Calculated properties

formula & symmetry & functional & result \\
\hline
BiI4Li & #13 & r2SCAN+rVV10 & largest principal effective mass of holes 3.83 mₑ; m*_DOS,h 5.33 mₑ; separation ΔE between the top valence band and the next lower band at the hole band edge 0.14 eV; smallest separation ΔE_min to the next band for near-edge hole states 0.00 eV; avg. intralayer hole eff. mass 1.52 mₑ \\
BiS2Tl & #166 & r2SCAN+rVV10 & largest principal effective mass of holes 0.33 mₑ; separation ΔE between the top valence band and the next lower band at the hole band edge 1.79 eV; minimum CB to CB+1 separation ΔE_min around the CBM 1.35 eV; smallest separation ΔE_min to the next band for near-edge hole states 1.68 eV; highest conduction- or valence-band effective mass m* in any direction 0.33 mₑ \\
TlSeH & P4/nmm & DFT-r2SCAN & largest principal effective mass of holes 2.73 mₑ; separation ΔE between the top valence band and the next lower band at the hole band edge 0.00 eV; minimum CB to CB+1 separation ΔE_min around the CBM 0.41 eV; smallest separation ΔE_min to the next band for near-edge hole states 0.00 eV; energy separation between the CBM and the opposite-spin conduction band edge 0.00 eV; magnitude of the exchange splitting of the valence band edge 0.00 eV \\
Ga2Ge2O8Sr & #14 & DFT-r2SCAN & largest principal effective mass of holes 30.02 mₑ; separation ΔE between the top valence band and the next lower band at the hole band edge 0.09 eV; minimum CB to CB+1 separation ΔE_min around the CBM 1.73 eV; smallest separation ΔE_min to the next band for near-edge hole states 0.00 eV; energy separation between the CBM and the opposite-spin conduction band edge 0.00 eV; magnitude of the exchange splitting of the valence band edge 0.00 eV \\
LiBiTe2 & R-3m & DFT-r2SCAN & largest principal effective mass of holes 0.882 mₑ; separation ΔE between the top valence band and the next lower band at the hole band edge 0.46 eV; n-type Fermi surface complexity factor Nv*K* 2.4 \\